- Ba3In2Bi4 (C2/m): GGA-PBEsol atomic volume 37.2 A^3/atom
- Pt5Cu7 (C2/m): MEAM (force field) atomic volume 13.3 A^3/atom
- Ba2SrS3 (P-3m1), (10-10) surface, 11.4 Å film: LDA ionisation energy 3.96 eV
- Ti2V2ZnAlC2 (Imm2): r²SCAN average nearest-neighbor distance around Ti (CN = 3) 2.086 Å